| formula | space group | system | theory | remark | conduction-band effective mass [m_e] |
|---|---|---|---|---|---|
| In2Al2SbAsP2 | #25 | periodic 1/1 multilayer | DFT (PBE) | - | 0.10 |
| CsAuO | #63 | - | r²SCAN+D3(BJ) | - | 0.92 |
| AlGaN2 | P-4m2 | 4 + 4 superlattice | DFT (r2SCAN) | - | 0.28 |
| AlBNP | P3m1 | - | DFT (PBE) | - | 0.27 |
| CsAlF4 | #119 | - | rSCAN | - | 0.53 |
| MgLaScO4 | #129 | periodic 2/2 multilayer | DFT (PBEsol) | - | 0.73 |
| B2 RbBr | - | - | r²SCAN+SOC | - | 0.33 |
| Cd2MgZnSeTe3 | #25 | periodic 2/2 multilayer | DFT (PBE) | - | 0.09 |
| MoWSe2Te2 | P-6m2 | 1 + 1 superlattice | optB88-vdW | - | 0.74 |
| Pb3CdTe2Se2 | #8 | periodic 1/1 multilayer | DFT (r2SCAN) | doubtful | 0.19 |
| TiSnSe4 | #82 | periodic 1/1 multilayer | LAK | - | 0.62 |
| ordered Mg0.5Cd0.5O | #115 | - | DFT (PBE) | - | 0.22 |